Simulation summary

Formula  Space group  System  Method  Remark  Result
SiGe  P-6m2  -1.6% biaxial strain parallel to (0001)  r²SCAN  -  E_strain 7.670 meV/atom; mean biaxial stress (tension positive) -3.705 GPa
PbSnSSe  R3m  under biaxial strain of +1.6% in the (0001) plane, other dimensions fixed  PBE+SOC  -  E_strain 4.417 meV/atom; mean biaxial stress (tension positive) 1.569 GPa
SrMg₂N₂  P-3m1  -3.6% biaxial strain parallel to (0001)  GGA-PBE  -  E_strain 27.22 meV/atom; mean biaxial stress (tension positive) -8.693 GPa
SnSi7  Cm  +4.5% uniaxial strain along [100], other dimensions held  GGA-PBEsol  -  E_strain 20.92 meV/atom; longitudinal stress in uniaxial tension (+) or compression (−) 6.688 GPa
alpha-quartz-type GaAsO₄  -  under biaxial strain of +1.6% in the (10-10) plane, other dimensions fixed  PET-MAD-S 1.6 (machine-learned potential)  -  E_strain 2.103 meV/atom; mean biaxial stress (tension positive) 1.480 GPa
W2MoO9  Cmmm  -2% uniaxial strain along [100]  GGA-PBE  doubtful  E_strain 7.123 meV/atom
InGa₇Se₄S₄  Cm  +2% uniaxial deformation along [010], cell otherwise fixed  PBE+D3(BJ)  -  E_strain 2.440 meV/atom; longitudinal stress in uniaxial tension (+) or compression (−) 1.795 GPa
AgCu₇O₄  R-3m  uniaxially strained by -3% along [1-100]  GGA-PBE  -  E_strain 0.873 meV/atom; longitudinal stress in uniaxial tension (+) or compression (−) -0.624 GPa
BaSrTa2O6  P4/mmm  -0.8% uniaxial strain along [100]  GGA-PBE  -  E_strain 0.719 meV/atom; longitudinal stress in uniaxial tension (+) or compression (−) -2.263 GPa
SnSe2  -  sheet, +6% biaxial strain in its plane  optB88-vdW  -  E_strain 62.21 meV/atom; average in-plane stress (tensile positive) 3.381 N/m
cubic spinel Ge₃N₄  -  -1.5% biaxial strain parallel to (001)  GGA-PBEsol  -  E_strain 5.895 meV/atom; mean biaxial stress (tension positive) -6.434 GPa
In2S3  R-3m  +1.5% biaxial strain in the (0001) plane  PBE+D3(BJ)  -  E_strain 4.169 meV/atom; mean biaxial stress (tension positive) 2.017 GPa
SnGeSi₂O₈  P2/m  -0.75% biaxial strain parallel to (001)  rigid-ion Morse (force field)  -  E_strain 1.623 meV/atom; mean biaxial stress (tension positive) -3.631 GPa
CsTlF₃  Fm-3m  +1.6% biaxial strain parallel to (110)  GGA-PBE  -  E_strain 0.827 meV/atom; mean biaxial stress (tension positive) 0.551 GPa
MnFe₂Ni₃  Pmmm  -3.6% biaxial strain parallel to (100)  PET-OMat-S (machine-learned potential)  -  E_strain 27.65 meV/atom; mean biaxial stress (tension positive) -8.821 GPa
Ga₂AlAs₃  I-4m2  +2% biaxial strain parallel to (001)  GFN1-xTB (tight binding)  -  E_strain 4.289 meV/atom; mean biaxial stress (tension positive) 1.401 GPa
HfTi₃O₈  Cm  applied [100]–[010] shear of +2.25%  PET-MAD-S 1.6 (machine-learned potential)  -  E_strain 0.655 meV/atom; σ_shear 0.738 GPa
SnGeSe2  R-3m  -0.5% biaxial strain in the (0001) plane  r²SCAN  -  E_strain 0.362 meV/atom; mean biaxial stress (tension positive) -0.473 GPa
Ga₃AlP₃As  Cm  +1.6% biaxial strain parallel to (001)  PET-OMAD-S+D3(BJ) (machine-learned potential)  -  E_strain 3.748 meV/atom; mean biaxial stress (tension positive) 1.806 GPa
W₂Se₃S  -  ultrathin sheet, in-plane strain: -1%, biaxial  PET-OMAD-S (machine-learned potential)  -  E_strain 3.301 meV/atom; average in-plane stress (tensile positive) -1.767 N/m
SnWO₅  Pm  uniaxially strained by -3.6% along [001]  SevenNet-l3i5 (machine-learned potential)  -  E_strain 5.471 meV/atom; longitudinal stress in uniaxial tension (+) or compression (−) -3.386 GPa
Sn₂GePb  Pmm2  applied [010]–[001] shear of +2.4%  PET-OMAD-S (machine-learned potential)  -  E_strain 1.233 meV/atom; σ_shear 0.511 GPa
Hf₃Nb₂C₅  R-3m  under biaxial strain of +2.4% in the (0001) plane, other dimensions fixed  MACE-MPA-0 (machine-learned potential)  -  E_strain 28.92 meV/atom; mean biaxial stress (tension positive) 15.18 GPa
rock-salt LaN  Fm-3m  +1.2% uniaxial strain along [001]  DFT-LDA  -  E_strain 1.277 meV/atom; longitudinal stress in uniaxial tension (+) or compression (−) 2.133 GPa
tetragonal PtS  -  -1% biaxial strain parallel to (001)  GGA-PBEsol  -  E_strain 1.881 meV/atom; mean biaxial stress (tension positive) -1.594 GPa
AlBN₂  P-4m2  -3.6% biaxial strain parallel to (001)  DFT-LDA  -  E_strain 36.04 meV/atom; mean biaxial stress (tension positive) -21.38 GPa
HfZr₃O₈  Pmm2  +3% biaxial strain parallel to (010)  GGA-PBE  -  E_strain 13.03 meV/atom; mean biaxial stress (tension positive) 5.346 GPa
ThTi₂O₆  C2/c  +1% uniaxial deformation along [010], cell otherwise fixed  r²SCAN  -  E_strain 1.021 meV/atom; longitudinal stress in uniaxial tension (+) or compression (−) 2.665 GPa
CoNi₃Si₈  Pm-3m  applied [001]–[110] shear of +6.75%  GFN1-xTB (tight binding)  -  E_strain 7.351 meV/atom; σ_shear 2.428 GPa
rocksalt YSe  -  -2% biaxial strain parallel to (001)  MACE-MPA-0 (machine-learned potential)  -  E_strain 13.13 meV/atom; mean biaxial stress (tension positive) -4.611 GPa
chalcopyrite CdGeP₂  -  uniaxially strained by +0.75% along [100]  r²SCAN  -  E_strain 0.274 meV/atom; longitudinal stress in uniaxial tension (+) or compression (−) 0.562 GPa
PtAgCuAl  Pmmm  +3.6% uniaxial deformation along [001], cell otherwise fixed  EAM (force field)  doubtful: it relaxed to a cell whose proportions differ from the given one's by over 8%  E_strain 10.70 meV/atom; longitudinal stress in uniaxial tension (+) or compression (−) 6.120 GPa